At the r²SCAN level, the (010) surface plane of Sn$_7$BiO$_{16}$ in No. 71 shows a γ$_{surf}$ of 0.96 J m⁻².
At the r²SCAN level, the (001) surface of LiAlSe2 in Pna21 (remark: perhaps lowered by a distortion) shows a γ$_{surf}$ of 0.57 J m⁻².
According to r²SCAN, the (103) surface plane of CuPt$_4$CoFe$_2$ in No. 99 has a γ$_{surf}$ of 1.94 J m⁻².
According to r²SCAN, the (211) surface plane of Sn$_2$CdMgAs$_4$ in No. 82 has a γ$_{surf}$ of 0.69 J m⁻².
At the r²SCAN level, the (110) surface plane of chalcopyrite SnBeAs$_2$ in No. 122 shows a γ$_{surf}$ of 0.83 J m⁻².
At the r2SCAN+rVV10 level, the (21$\bar{3}$0) surface plane of Al$_2$CuAgO$_4$ in No. 187 shows a γ$_{surf}$ of 1.62 J m⁻².
According to LDA, the (100) surface plane of Zr$_4$MgN$_5$ in No. 87 has a γ$_{surf}$ of 2.35 J m⁻².
At the r2SCAN+rVV10 level, the (011) surface plane of Ru$_4$Fe$_2$Y$_3$ in No. 2 shows a γ$_{surf}$ of 2.18 J m⁻².
According to r²SCAN, the (10$\bar{1}$) surface plane of IrHf in No. 11 has a γ$_{surf}$ of 2.01 J m⁻².
According to r²SCAN, the (11-2) surface of LaZr5N4 in C2/m has a γ$_{surf}$ of 1.36 J m⁻².
According to r²SCAN, the (10$\bar{1}$) surface plane of K$_2$Si$_2$O$_5$ in No. 15 has a γ$_{surf}$ of 0.54 J m⁻².
According to r²SCAN, the (100) surface plane of VSc$_{16}$Mg$_7$O$_{32}$ in No. 215 has a γ$_{surf}$ of 1.35 J m⁻².